Computed values

Crystal & Symmetry & Case & Functional & Remark & Result \\
\hline
Sr2Cu2Al & R-3m & +2.4% biaxial strain parallel to (0001), zero out-of-plane strain & OFR2 & - & DOS within ~0.2 eV of EF 0.686 states/eV per atom \\
KVTe2O8 & C2/m & - & r2SCAN meta-GGA & - & calculated E_gap 0.00 eV \\
Rb2CdGeSe4 & I-4 & on the lattice of K2CdGeSe4 & DFT (PBEsol) & - & strong-absorption edge at α = 10 × 10⁴ cm⁻¹ 2.320 eV; reflectance at 589 nm 25.55 %; RI at 589 nm 3.041; extinction coefficient κ (λ = 589 nm) 0.097; RI at 193 nm 1.889; extinction coefficient κ (λ = 193 nm) 1.742 \\
MnPt4Cu3 & Pmmm & - & MACE-MPA-0 (machine-learned potential) & - & GH 73.62 GPa; VRH Young's modulus 194.8 GPa; νH 0.323; longitudinal wave velocity of the polycrystalline aggregate 4.315 km s⁻¹; aggregate shear-wave velocity VS 2.206 km s⁻¹; Debye temperature from elastic constants 304.8 K \\
LaMn2SiN & Cmcm & uniaxially strained by +0.75% along [100] & HSE06 hybrid DFT & doubtful: the k-points may have missed a band edge, or a crossing of bands & calculated E_gap 0.20 eV \\
Sc2Pt8P & P4/mmm & 3 GPa & N12 & - & mean atomic volume 15.2 Å^3/atom \\
Ti3CoPt2Si3 & P3m1 & -1% (0001) biaxial strain & r2SCAN meta-GGA & - & DOS within ~0.2 eV of EF 0.503 states/eV per atom; strain energy per atom 2.304 meV/atom; direction-averaged in-plane stress σip (positive for tension) -2.159 GPa \\
ScPd6Pb2 & P-62m & - & r2SCAN meta-GGA & - & elastic stiffness c33 133.8 GPa; elastic stiffness c44 30.19 GPa; νH 0.374; longitudinal wave velocity of the polycrystalline aggregate 3.776 km s⁻¹; aggregate shear-wave velocity VS 1.692 km s⁻¹; Debye temperature from elastic constants 218.2 K \\
ZrInAl2 & P4/mmm & - & r2SCAN meta-GGA & doubtful & average band velocity magnitude at EF 6.502 10⁵ m/s \\
VOCl & - & sheet & r2SCAN meta-GGA & - & calculated E_gap 0.23 eV \\
Ba5In & P4/mmm & uniaxially strained by +2% along [100] & DFT (PBEsol) & - & DOS within ~0.2 eV of EF 1.530 states/eV per atom; strain energy per atom 1.321 meV/atom; uniaxial stress (+ tensile, − compressive) 0.408 GPa \\
BaTiRuO6 & P-31m & at 3 GPa & SevenNet-0 (machine-learned potential) & - & mean atomic volume 14.8 Å^3/atom \\